Simulation summary

DD-PBE0 on HSE06 geometries gives a Cr atom occupying an In lattice site in bixbyite indium sesquioxide (charge +2, spin 1/2, on the In site with 6 O at a mean 2.19 Å, about C2 symmetry, nucleus: In with 6 O at 2.10 to 2.47 Å, 3.46 Å from the atom with the most spin, mean of 2 alike) (remark: the isotropic part lacks core polarization) an isotropic ¹¹⁵In hyperfine coupling a of 36.4 MHz and an axial ¹¹⁵In hyperfine coupling b (A∥ = a + 2b) of 1.07 MHz.